Calculated properties

Compound & Space group & Method & Remark & Result & experimental value \\
\hline
Ni₉Ge(001) surface & P4/m, No. 83 & PBEsol & - & surface energy per unit area 2.48 J/m2 & - \\
CHBNF₃ & Pnma, No. 62 & G0W0 from r2SCAN & - & calculated direct bandgap E_g,dir (G0W0 with SOC) 12.80 eV; calculated E_g,dir − E_g (G0W0+SOC) 0.00 eV & - \\
wurtzite MgSe & P63mc & diffusion Monte Carlo on cohesion (with LDA's fixed nodes) & - & E_coh (DMC) 3.56 eV per atom & MgSe (phase not stated): cohesive energy 662 kJ/mol (heats of formation) \\
Fe₄Co₃Al & P4/mbm, No. 127 & r2SCAN & - & magnetic moment per atom 1.89 Bohr magnetons per atom & - \\
CuMn₃F₈ & P1, No. 1 & r2SCAN+U & - & ΔH_f -2.66 eV per atom & - \\
Ca₅CAs₂ & Pbam, No. 55 & r2SCAN+rVV10 & the magnetic order is undecided & site magnetic moment (max.) 0.11 μB; saturation magnetic polarisation J_s 0.00 T & - \\
Ca₃DyAlTi₃O₁₂(10-1) surface & Pc, No. 7 & r2SCAN & - & surface energy per unit area 1.44 J/m2 & - \\
Ir₂AsO₅ & Pnma, No. 62 & r2SCAN+rVV10 & - & site magnetic moment (max.) 0.19 μB; saturation magnetic polarisation J_s 0.00 T; spin polarization ratio at the Fermi energy (absolute value) 0.00 %; energy of the lowest non-ferromagnetic order relative to the ferromagnetic state -6 meV per magnetic atom & - \\